Task: estimate the DFT (PBEsol) result for InGaAl4As6 (P3m1).
Answer: effective mass of electrons 0.08 m_0

Task: estimate the N12 result for Al2TaAsO8 (Cmmm).
Answer: effective mass of electrons 0.63 m_0

Task: estimate the rSCAN result for vacancy-ordered double perovskite Rb2TeBr6 (lattice parameters set to Cs2TeBr6 values).
Answer: effective mass of electrons 0.45 m_0

Task: estimate the HSE06 hybrid DFT result for AgMg2AlS4 (I-42m).
Answer: effective mass of electrons 0.25 m_0

Q: What does MS-B86bl give for Cd2HgMgSe4 (Pmm2)?
A: The effective mass of electrons is 0.09 m_0.

Q: What does DFT-LDA give for KAgZnS2 (P2/c)?
A: The effective mass of electrons is 0.34 m_0.

Q: What does DFT-LDA give for MgSnN2 (I-42d)?
A: The effective mass of electrons is 0.14 m_0.

Task: estimate the optB88-vdW result for SrZrAs2O8 (C2/m) (remark: doubtful).
Answer: effective mass of electrons 0.99 m_0

Task: estimate the r²SCAN+rVV10 result for LuTlSSe (P-6m2).
Answer: effective mass of electrons 0.39 m_0

Q: What does vdW-DF-C09 give for HfPtO4 (I41md)?
A: The effective mass of electrons is 0.95 m_0.

Task: estimate the mBJ result for AgMg2AlSe4 (I-42m).
Answer: effective mass of electrons 0.24 m_0

Task: estimate the r2SCAN meta-GGA result for PbLaAuSeTe2 (Cmcm).
Answer: effective mass of electrons 0.25 m_0

Task: estimate the DFT-LDA result for CsSbCl6 (R-3).
Answer: effective mass of electrons 2.53 m_0

Q: What does DFT (PBEsol) give for Rb2Au6Se3S (Cm)?
A: The effective mass of electrons is 0.32 m_0.

Q: What does HSE06 hybrid DFT give for B7NP6 (I-4m2)?
A: The effective mass of electrons is 0.34 m_0.

Q: What does AM05 give for Na4Ag2Br3Cl3 (Amm2)?
A: The effective mass of electrons is 0.33 m_0.

Q: What does HSE06 hybrid DFT give for Rb2SrOsO6 (Fm-3m)?
A: The effective mass of electrons is 0.84 m_0.

Q: What does r²SCAN+D3(BJ) give for BiSbSTeSe (Cm)?
A: The effective mass of electrons is 0.18 m_0.

Q: What does DFT (PBEsol) give for ordered MgS0.25Te0.75 (R3m)?
A: The effective mass of electrons is 0.22 m_0.

Q: What does DFT (PBEsol) give for CdY2O4 (Cmcm)?
A: The effective mass of electrons is 0.38 m_0.

Task: estimate the r2SCAN meta-GGA result for Cs6Au2I3Br (C2).
Answer: effective mass of electrons 0.69 m_0

Q: What does DFT-LDA give for In3Al4P6As (R3m)?
A: The effective mass of electrons is 0.37 m_0.

Q: What does optB88-vdW give for CsRb2InCl6 (R3)?
A: The effective mass of electrons is 0.65 m_0.

Q: What does HSE06 hybrid DFT give for Cu2TiTe3 (Imm2) (remark: doubtful)?
A: The effective mass of electrons is 0.63 m_0.

Q: What does DFT-LDA give for TiSn3C4 (P3m1)?
A: The effective mass of electrons is 0.68 m_0.

Task: estimate the HSE06 hybrid DFT result for Ga2Al3P3Sb2 (R3m).
Answer: effective mass of electrons 0.15 m_0

Task: estimate the HSE06 hybrid DFT result for Mg4S2SeTe (Amm2).
Answer: effective mass of electrons 0.26 m_0

Q: What does DFT (PBEsol) give for K5AuI3Br (Cm)?
A: The effective mass of electrons is 0.92 m_0.

Task: estimate the r2SCAN meta-GGA result for Cu3ScIn2O6 (C2/m).
Answer: effective mass of electrons 0.61 m_0

Task: estimate the r2SCAN meta-GGA result for Ba2SrIn2O6 (C2/m).
Answer: effective mass of electrons 0.48 m_0

Q: What does vdW-DF-cx give for CsBrF2 (R-3m)?
A: The effective mass of electrons is 1.42 m_0.

Q: What does LMBJ give for InGaAlP3 (Imm2) (remark: doubtful)?
A: The effective mass of electrons is 0.42 m_0.